At the r2SCAN meta-GGA level, La4NiN4 [I4/mmm, #139] shows a total magnetic moment per atom of 0.00 Bohr magnetons per atom.
At the r2SCAN meta-GGA level, Nb13Pt3 [Fm-3, #202] shows a total magnetic moment per atom of 0.00 Bohr magnetons per atom.
At the r2SCAN+rVV10 level, AcBr2F [P6_3/mmc, #194] shows a total magnetic moment per atom of 0.00 Bohr magnetons per atom.
At the r2SCAN meta-GGA level, Th2AlH4 [I4/mcm, #140] shows a total magnetic moment per atom of 0.00 Bohr magnetons per atom.
At the r2SCAN meta-GGA level, CaYO(BO3) [Pnma, #62] shows a total magnetic moment per atom of 0.00 Bohr magnetons per atom.
According to r2SCAN meta-GGA, PbVS2 [P6_3/mmc, #194] has a total magnetic moment per atom of 0.00 Bohr magnetons per atom.
At the r2SCAN meta-GGA level, MgCd7O8 [P3m1, #156] shows a total magnetic moment per atom of 0.00 Bohr magnetons per atom.
At the r2SCAN meta-GGA level, ZnNb2S4 [F-43m, #216] shows a total magnetic moment per atom of 0.00 Bohr magnetons per atom.
At the rev-vdW-DF2 level, Pb2CdO2Cl2 [C2/m, #12] shows a total magnetic moment per atom of 0.00 Bohr magnetons per atom.
At the r2SCAN+rVV10 level, CaBeSiO4 [I-4, #82] shows a total magnetic moment per atom of 0.00 Bohr magnetons per atom.
According to r2SCAN meta-GGA, ZrTaN2 [P6_3/mmc, #194] has a total magnetic moment per atom of 0.00 Bohr magnetons per atom.
At the r2SCAN meta-GGA level, La3O2NSe [R3m, #160] shows a total magnetic moment per atom of 0.00 Bohr magnetons per atom.